Calculated properties

Calculations on SnNi2Y2 (Immm, orthorhombic) with r2SCAN+rVV10 yield a plasma frequency for light polarized along a of 4.00 eV, a Drude plasma frequency for E ∥ b of 2.85 eV, a Drude plasma frequency for E ∥ c of 3.79 eV and a maximum directional plasma frequency ωp,max of 4.00 eV. Calculations on Zn2PdMg (I4/mmm, tetragonal) with r2SCAN+rVV10 yield a plasma frequency for light polarized along a of 7.60 eV, a Drude plasma frequency for E ∥ b of 7.60 eV, a Drude plasma frequency for E ∥ c of 5.22 eV and a maximum directional plasma frequency ωp,max of 7.60 eV. With r2SCAN+rVV10, we obtain for Bi4Sc5Te (I4/m, tetragonal) a plasma frequency for light polarized along a of 3.00 eV, a Drude plasma frequency for E ∥ b of 3.00 eV, a Drude plasma frequency for E ∥ c of 3.04 eV and a maximum directional plasma frequency ωp,max of 3.04 eV. Calculations on Sc3Se2S2 (C2/m, monoclinic) with r2SCAN+rVV10 yield a plasma frequency for light polarized along a of 2.66 eV, a Drude plasma frequency for E ∥ b of 3.82 eV, a Drude plasma frequency for E ∥ c of 2.92 eV and a maximum directional plasma frequency ωp,max of 3.82 eV. Calculations on In2Bi (P63/mmc) with r2SCAN+rVV10 yield a plasma frequency for light polarized along a of 6.40 eV, a Drude plasma frequency for E ∥ b of 6.40 eV, a Drude plasma frequency for E ∥ c of 6.42 eV and a maximum directional plasma frequency ωp,max of 6.42 eV. With r2SCAN+rVV10, we obtain for TaPbSe2 (P-6m2, hexagonal) a plasma frequency for light polarized along a of 4.62 eV, a Drude plasma frequency for E ∥ b of 4.62 eV, a Drude plasma frequency for E ∥ c of 2.30 eV and a maximum directional plasma frequency ωp,max of 4.62 eV. With r2SCAN+rVV10, we obtain for AlTa3C (Cmcm, orthorhombic) a plasma frequency for light polarized along a of 4.12 eV, a Drude plasma frequency for E ∥ b of 2.37 eV, a Drude plasma frequency for E ∥ c of 4.11 eV and a maximum directional plasma frequency ωp,max of 4.12 eV.